r2SCAN run on interstitial B at the metastable form of the coincidence interface of RuAl(110) with O-terminated α-quartz SiO2(0001), most stable interstitial site that displaces no host atom, one solute atom per 1.26 nm², matched at 10:6 surface cells, rotated by 0°, SiO2 strained by 1.1% and -1% (remark: not checked against measurements; an idealized interface, with no sites tried inside the SiO2; the partner has distorted; the clean interface may be only metastable; it's nearly two separate defects in one place; may depend strongly on the coverage; may not be fully relaxed; the host has moments that may be an artifact; the interface was relaxed in a higher electronic state) finished: ΔE for moving the solute from an interstitial site in bulk RuAl to the segregation site (negative = downhill) = -1.59 eV